First-principles data

AgCuS [P63/mmc], on the lattice of NaCuS by vdW-DF2 => lowest zone-center optical phonon frequency (negative if imaginary) -50.21 1/cm
orthorhombic GaTi [Amm2] by MS-PBEl => density of states within about 0.2 eV of the Fermi energy 0.853 states/eV per atom